vdW-DF-C09 run on NiAu3 (I4/mmm) (remark: doubtful) finished: mean Fermi velocity = 5.398 10⁵ m/s
r2SCAN run on CrIr3 (Pm-3m) finished: net magnetic moment = 0.3 μB per atom
DD-RSH-CAM run on Lu2 O5 Ti1 (C2/c, No. 15) finished: theoretical band gap = 6.2 eV
LDA run on Ag1 Ti1 Zr1 (I4mm, No. 107) finished: density of states within about 0.2 eV of the Fermi level = 0.787 states/eV per atom, mean Fermi velocity = 3.164 10⁵ m/s